| Formula | Case | Functional | Remark | ZPE correction to the TS energy (relative to the gas-phase molecule and the empty glass) [eV] | ZPE correction to ΔE_rxn (relative to the separated gas molecule and glass) [eV] |
|---|---|---|---|---|---|
| amorphous Si42C10O64 cell representing H-free SiOC with 9 at.% C | reaction Si-O + CH3OH → Si-OCH3 + H-O of one molecule with one Si-O bond, a single typical 1.67 Å bond between the attacked Si (bound to 3 O, 1 C) and the leaving O (bound to 2 Si, bond angle 131°) | r2SCAN+rVV10 | the glass is a bond-switching model | 0.01 | 0.16 |